{"compound": "ScInN2", "space_group": "P4/mmm", "method": "DFT (PBEsol)", "CBM effective mass [m₀]": 0.08}